gaseous ReO3(NH2), name: amidotrioxorhenium by ωB97M-V without VV10//ωB97X-D3(BJ) (remark: not checked against measurements) => mean static electronic polarizability 8.20 Å³
gaseous Cu(acac)(PH3), name: (acetylacetonato)(phosphine)copper by ωB97M-V without VV10//ωB97X-D3(BJ) (remark: not checked against measurements) => mean static electronic polarizability 18.4 Å³
gaseous AlH2(NHtBu), name: (tert-butylamido)dihydridoaluminium by ωB97M-V without VV10//ωB97X-D3(BJ) (remark: not checked against measurements) => mean static electronic polarizability 13.2 Å³
gaseous Nb(SiH3)Cl4, name: tetrachloro(silyl)niobium by ωB97M-V without VV10//ωB97X-D3(BJ) (remark: not checked against measurements) => mean static electronic polarizability 20.0 Å³
gaseous CuCl(thf), name: chloro(tetrahydrofuran)copper by ωB97M-V without VV10//ωB97X-D3(BJ) (remark: not checked against measurements) => mean static electronic polarizability 13.3 Å³
gaseous TaCl4(OEt), name: tetrachloro(ethoxo)tantalum by ωB97M-V without VV10//ωB97X-D3(BJ) (remark: not checked against measurements) => mean static electronic polarizability 19.5 Å³
gaseous MoCl3(NCMe), name: (acetonitrile)trichloromolybdenum by ωB97M-V without VV10//ωB97X-D3(BJ) (remark: not checked against measurements) => mean static electronic polarizability 17.9 Å³
gaseous CoCl2(OH), name: dichloro(hydroxo)cobalt by ωB97M-V without VV10//ωB97X-D3(BJ) (remark: not checked against measurements) => mean static electronic polarizability 10.4 Å³
gaseous Al(SiH3)Cl, name: chloro(silyl)aluminium by ωB97M-V without VV10//ωB97X-D3(BJ) (remark: not checked against measurements) => mean static electronic polarizability 12.8 Å³
gaseous NbOCl, name: chlorooxoniobium by ωB97M-V without VV10//ωB97X-D3(BJ) (remark: not checked against measurements) => mean static electronic polarizability 10.6 Å³
gaseous SiH3(Me-amd), name: (N,N'-dimethylacetamidinato)silane by ωB97M-V without VV10//ωB97X-D3(BJ) (remark: not checked against measurements) => mean static electronic polarizability 14.2 Å³
gaseous ZnMe, name: methylzinc by ωB97M-V without VV10//ωB97X-D3(BJ) (remark: not checked against measurements) => mean static electronic polarizability 8.33 Å³
gaseous BH3(PH3), name: trihydrido(phosphine)boron by ωB97M-V without VV10//ωB97X-D3(BJ) (remark: not checked against measurements) => mean static electronic polarizability 7.02 Å³
gaseous acac, name: the neutral radical of the acetylacetonato ligand by ωB97M-V without VV10//ωB97X-D3(BJ) (remark: not checked against measurements) => mean static electronic polarizability 10.3 Å³
gaseous PH2(NHtBu), name: (tert-butylamino)phosphine by ωB97M-V without VV10//ωB97X-D3(BJ) (remark: not checked against measurements) => mean static electronic polarizability 12.9 Å³
gaseous Ir(OMe)2, name: dimethoxoiridium by ωB97M-V without VV10//ωB97X-D3(BJ) (remark: not checked against measurements; a ground state's spin is unsure) => mean static electronic polarizability 12.1 Å³
gaseous TeMe(SMe), name: (methanethiolato)(methyl)tellurium by ωB97M-V without VV10//ωB97X-D3(BJ) (remark: not checked against measurements) => mean static electronic polarizability 13.5 Å³
gaseous Zn(OH), name: hydroxozinc by ωB97M-V without VV10//ωB97X-D3(BJ) (remark: not checked against measurements) => mean static electronic polarizability 5.95 Å³
gaseous MnO2, name: manganese dioxide by ωB97M-V without VV10//ωB97X-D3(BJ) (remark: not checked against measurements) => mean static electronic polarizability 5.91 Å³
gaseous GaF3(NCMe), name: (acetonitrile)trifluorogallium by ωB97M-V without VV10//ωB97X-D3(BJ) (remark: not checked against measurements) => mean static electronic polarizability 8.08 Å³
gaseous SiCl(NH3), name: amminechlorosilicon by ωB97M-V without VV10//ωB97X-D3(BJ) (remark: not checked against measurements) => mean static electronic polarizability 10.2 Å³
gaseous SF2Br, name: bromodifluorosulfur by ωB97M-V without VV10//ωB97X-D3(BJ) (remark: not checked against measurements) => mean static electronic polarizability 7.23 Å³
gaseous Se(OH)2, name: dihydroxoselenium by ωB97M-V without VV10//ωB97X-D3(BJ) (remark: not checked against measurements) => mean static electronic polarizability 5.72 Å³
gaseous RuOBr4, name: tetrabromooxoruthenium by ωB97M-V without VV10//ωB97X-D3(BJ) (remark: not checked against measurements) => mean static electronic polarizability 20.1 Å³